{"formula": "Sc4NTe3", "sg": "Cmmm", "xc": "HSE06", "calculated VBM–CBM gap [eV]": 0.00}